Computed values

CmZnAsO (P4/nmm) by r2SCAN -> calculated band gap 1.20 eV
VTa₂B₂ (P4/mbm) by r2SCAN -> plasma frequency 4.26 eV, rms Fermi velocity 5.24 ×10⁵ m/s, resistivity times mean free path 15.2 ×10⁻¹⁶ Ω m², lowest plasma frequency 4.03 eV, highest plasma frequency 4.69 eV, resistivity times mean free path along best axis 12.9 ×10⁻¹⁶ Ω m²